r2SCAN meta-GGA run on Ga4As3Sb (space group Cm, no. 8) finished: mean distance between the gallium site and the 4 closest atoms = 2.507 Å
SevenNet-l3i5 (machine-learned potential) run on Mg2TeS (space group P4/mmm, no. 123) finished: elastic tensor component C44 = 30.83 GPa, ν (Hill average) = 0.263, longitudinal wave speed c_L in a polycrystal = 4.991 km/s, transverse wave speed c_T in a polycrystalline solid = 2.829 km/s, Debye characteristic temperature from elastic data = 332.8 K
MACE-MPA-0 (machine-learned potential) run on AcN (space group P63mc, no. 186) finished: bulk modulus B_0 = 57 GPa
DFT (PBEsol) run on Ni4Bi3Sb (space group P-3m1, no. 164), P-3m1 chemical order, 50% hetero-pairs finished: D_calc = 11.11 g/cc, mean nearest-neighbor separation = 2.608 Å, lattice parameter a = 4.048 Å, lattice parameter c = 20.71 Å
SCAN run on TiNbVN3 (space group Imm2, no. 44), +3.38% [100]/[001] shear strain finished: calculated band gap = 0.00 eV
DFT (PBE) run on ScLuTi2O6 (space group P-3m1, no. 164), +2.4% biaxial (10-10) strain at constant perpendicular cell length finished: mean density of states in a window of roughly ±0.2 eV centred on E_F = 0.487 states/eV per atom, near-E_F spin polarization = 62.26 %, maximum spin magnetic moment on a single atom = 0.483 μ_B, energy difference ΔE with respect to the unstrained lattice = 15.66 meV atom⁻¹, mean biaxial stress (tension positive) = 8.526 GPa
DFT (PBE) run on CuCdSn2O4 (space group Amm2) finished: cell volume per atom = 16.0 A^3/atom
r2SCAN meta-GGA run on ScGe2SbTe5 (space group P3m1) finished: hole eff. mass (directional harmonic avg.) = 0.110 m₀
r2SCAN meta-GGA run on RbCoNiF6 (space group Imma) finished: magnetic moment per atom = 0.22 μB per atom
DFT (PBEsol) run on Fe2Co2Ni (space group R3m, no. 160), uniaxial ε_[11-20] = +1.5%, ε_⊥ = 0 finished: magnetic moment per atom = 1.76 μB per atom
DFT (PBE) run on LiAuTe (space group Fddd, no. 70), uniaxial strain ∥ [010]: +1.5% finished: longest Te bond length in the first coordination shell = 2.953 Å, strain averaged over the two transverse directions = -0.636 %
DFT (PBE) run on GeSiO4 (space group Ima2, no. 46), pressure: 3 GPa finished: calculated lowest direct bandgap = 4.047 eV
r2SCAN+D3(BJ)-ATM run on LuSi2TaO8 (space group I-4m2), on the lattice of LaSi2TaO8 finished: calculated lowest direct bandgap = 3.654 eV
PET-MAD-S 1.6+D3(BJ) (machine-learned potential) run on beta-BiI (space group C2/m), +3.6% biaxial strain in the (100) plane finished: energy difference ΔE with respect to the unstrained lattice = 8.162 meV atom⁻¹, mean biaxial stress (tension positive) = 0.852 GPa
MEAM (force field) run on Co3NiAl4 (space group R3, no. 146), uniaxial strain ∥ [11-20]: -0.5% finished: energy difference ΔE with respect to the unstrained lattice = -5.419 meV atom⁻¹, longitudinal stress in uniaxial tension (+) or compression (−) = 1.258 GPa
DFT-LDA run on MgAuGa (space group P-62m), +2% biaxial strain in the (11-20) plane, other dimensions held finished: mean density of states in a window of roughly ±0.2 eV centred on E_F = 0.314 states/eV per atom